compound	space group	theory	magnetic moment [Bohr magnetons per atom]
Ba<sub>5</sub>GaO<sub>11</sub>Rh<sub>2</sub>	Pnma	r2SCAN meta-GGA	0.16
MnOCl	P21/m	r²SCAN+U+rVV10	0.00
Cl<sub>6</sub>LiPuSr	P-31c	r²SCAN+rVV10	0.56
ScMgZrCu	P4mm	r2SCAN meta-GGA	0.08
Ac<sub>4</sub>CeN<sub>5</sub>	I4	r2SCAN meta-GGA	0.00
Mn5Co6Si	Immm	r2SCAN meta-GGA	1.75
Eu<sub>2</sub>HSb	P4/nmm	r2SCAN meta-GGA	3.50
Al<sub>3</sub>EuGdO<sub>7</sub>	P2<sub>1</sub>	r2SCAN meta-GGA	0.00
I<sub>8</sub>Na<sub>2</sub>NpPb	P2/m	r²SCAN+U	0.00
Hg2V3Br8	C2/m	r²SCAN+U+rVV10	0.54
Fr<sub>2</sub>I<sub>6</sub>MoNa	Fm-3m	r²SCAN+U+rVV10	0.00
Ag<sub>3</sub>Co<sub>4</sub>O<sub>12</sub>Sr	Im-3	r²SCAN+U	0.35